DFT results

compound; space group; system; method; lowest optical phonon at the zone centre (negative if imaginary) [cm⁻¹]
SrFe2S4; No. 87; on the lattice of BaFe2S4; r²SCAN; -60.63
Cd4SSe3; No. 160; +2% biaxial strain in the (0001) plane, other dimensions held; HSE06; 31.57